Calculated properties

1. Y5Zr3N8 (R-3m, No. 166): LDA bulk modulus B0 221 GPa
2. Pb2Sn2SbP2 (R-3m, No. 166), (0001)-oriented surface: r2SCAN+rVV10 surface energy σ 0.3 J/m2
3. YMoO3 (Pnma, No. 62), (121)-oriented surface: r2SCAN+U+rVV10 (remark: about 0.6 eV less on a face of like energy) CBM depth below vacuum (semi-local functional) 1.84 eV, ionization potential (semilocal DFT) 4.94 eV
4. lead sulfide (Cmcm, No. 63), In interstitial (In_i): a hydrogen-like model (on r2SCAN+rVV10's band mass) (remark: a hydrogen-like estimate) HSE06 donor ionization energy 0.00 eV
5. ordered Ga0.5Al0.5N (Pna2_1, No. 33), (120)-oriented surface: r2SCAN surface energy σ 2.1 J/m2
6. BABF (P6_3/m, No. 176): r2SCAN elastic shear modulus 44 GPa, Young modulus 111 GPa
7. Sb4S3 (R-3m): r2SCAN+D4 net spin moment 0.0 Bohr magnetons per atom
8. Na3Sr4Al5 (P6_3/mmc, No. 194): r2SCAN+rVV10 bulk modulus B0 27 GPa
9. LiGeSbSe3 (Pmn21): r2SCAN+rVV10 volumetric mass density 5.30 g/cm3
10. AgCd2AlSe4 (I-42m, No. 121), (101)-oriented surface: r2SCAN VBM depth below vacuum 5.8 eV
11. Ga2TeS2 (I4_1md, No. 109): HSE06 calculated E_gap 3.0 eV
12. CuCd2InSe4 (I-42m, No. 121): HSE06 volume per atom 27 Å³ per atom
13. Ag2HgGeSe4 (I-4, No. 82): r2SCAN net spin moment 0.0 Bohr magnetons per atom
14. La3PbSn6 (Cmmm): r2SCAN E_f -0.7 eV/atom
15. Y2GaSe (P63/mmc): r2SCAN+rVV10 E_f -1.3 eV/atom
16. rock-salt barium oxide (Fm-3m, No. 225), ion: O, by: vacancy, directions: 3: a search for hops corrected in HSE06 (with a learned potential, which alone relaxed some or all structures) O vacancy migration barrier for 3D diffusion (HSE06) 0.78 eV